[r2SCAN+D3(BJ)-ATM] Hg2ZnSe3 (P3m1), point defect I_{Se} (next to 4 Hg), on 1 of 12 sublattice sites (remark: doubtful): substitution energy = 0.4 eV
[r²SCAN] CsAlTe2 (C2/c), P substituting for Te, 1 in 24: substitution energy = 1.7 eV
[HSE06] Sc3SnCN (P-3m1), O substituting for N, 1 in 6 (remark: doubtful: it includes the strain energy of another functional's geometry): substitution energy = -2.0 eV
[r2SCAN+rVV10] Ba2Au3SnSb4 (C222), point defect Sr_{Ba}, on 1 of 6 sublattice sites (remark: doubtful: it includes the strain energy of another functional's geometry): substitution energy = 0.6 eV
[r2SCAN+rVV10] CaLaAuSn (F-43m), point defect Pb_{Sn}, on 1 of 8 sublattice sites: substitution energy = 0.2 eV
[r²SCAN] AuSnSb (F-43m), point defect Ge_{Sb}, on 1 of 8 sublattice sites: substitution energy = 0.3 eV
[r2SCAN+rVV10] CaMnF6 (P312), point defect La_{Ca}, on 1 of 6 sublattice sites: substitution energy = -1.4 eV
[optB86b-vdW] Ta2NbCN2 (P3m1), point defect O_{N} (next to 6 Ta), on 1 of 8 sublattice sites (remark: doubtful: it includes the strain energy of another functional's geometry): substitution energy = -1.6 eV
[LDA] ScInAl2N4 (Pmm2), point defect Zn_{Al} (site 1 of 2), on 1 of 8 sublattice sites (remark: doubtful: it includes the strain energy of another functional's geometry): substitution energy = 3.8 eV
[AM05] Ba2SrAu (P4/mmm), Ca substituting for Ba, 1 in 16 (remark: doubtful: it includes the strain energy of another functional's geometry): substitution energy = 0.1 eV
[PBEsol] Ag2CdSnS2Se2 (Fmm2), point defect As_{S}, on 1 of 8 sublattice sites: substitution energy = 1.3 eV
[r²SCAN] CdSnPSb (I212121), point defect In_{Sn}, on 1 of 8 sublattice sites: substitution energy = -0.1 eV
[PBEsol] L12 TaRh3, point defect Pd_{Ta}, on 1 of 8 sublattice sites: substitution energy = 3.3 eV
[PET-OMat-S (machine-learned potential)] Cu3N (Pm-3m), Ir substituting for Cu, 1 in 24: substitution energy = 1.6 eV
[r2SCAN+rVV10] Ti4NiC2 (Cmcm), point defect Fe_{Ni}, on 1 of 6 sublattice sites: substitution energy = 1.0 eV
[SevenNet-l3i5+D3(BJ) (machine-learned potential)] Cd3Ga2HfO8 (P1), point defect Ag_{Cd} (site 3 of 3), on 1 of 6 sublattice sites: substitution energy = 2.4 eV